Zn2Pb2SSe3 [P3m1] by r2SCAN → E_f -0.6 eV/atom
NbCo₆Ti₅ [#65], under 8 GPa pressure by PBEsol (remark: doubtful: the average over energy may be far from the value at the Fermi level itself, and can even change the other way) → N(E) within ~0.4 eV of EF 1.153 states/eV per atom
Ca₂Al₃Ga₅ [#3] by HSE12+SOC (remark: doubtful: it includes the strain energy of another functional's geometry) → ΔE vs. C222 order 46.26 meV per atom
MnRu₅Si₄ [#123] by LDA (remark: not the ground state; doubtful) → degree of spin polarisation around EF 48.85 %
C4H4I2ZnN2 [C2/c] by r2SCAN+D3(BJ) → harmonic average of the effective mass of holes over crystal directions 0.709 m0, shear modulus (VRH average) 9.24 GPa, VRH Young's modulus 23.53 GPa, Hill-averaged Poisson ratio 0.274
Ga₃Al₅PAs₇ [#160], under 3 GPa pressure by HSE06 → unit-cell parameter a 3.946 Å, c lattice constant 77.30 Å, mass density 4.298 g/cc, average nearest-neighbor distance ⟨dNN⟩ 2.409 Å, minimum distance from Ga to its nearest neighbors 2.347 Å, first-shell Ga bond distance (max.) 2.429 Å
MnGa₂Al₆ [#189], ordering with P6̄2m symmetry, 67% of pairs unlike by PBEsol (remark: not the ground state; doubtful) → volume per atom 15 A^3/atom
Zr2NbB4 [Immm] by PBEsol → N(E) within ~0.2 eV of EF 0.387 states/eV per atom
Rb₂Sn₂AsBi [#156], lattice parameters set to Rb₂Sn₂SbBi values by SevenNet-l3i5 (machine-learned potential) → C44 5.12 GPa, Hill-averaged Poisson ratio 0.255, longitudinal sound speed in the polycrystalline material 1.904 km/s, transverse sound velocity vt of the polycrystalline aggregate 1.093 km/s, Debye temperature derived from elastic moduli 103.8 K
In₄GeP₂Te [#121] by PBEsol → C44 30.80 GPa, Hill-averaged Poisson ratio 0.300, longitudinal sound speed in the polycrystalline material 4.026 km/s, transverse sound velocity vt of the polycrystalline aggregate 2.150 km/s, Debye temperature derived from elastic moduli 233.8 K
Sr₂HfNiO₆ [#123], (110) biaxial strain, ε = -0.75% by PBEsol → maximum spin magnetic moment on a single atom 0.001 μ_B, strain energy per atom 1.458 meV per atom, average in-plane stress (tensile positive) -2.402 GPa
Y₄V₃GaO₁₂ [#2] by MACE-MPA-0 (machine-learned potential) → K0 175 GPa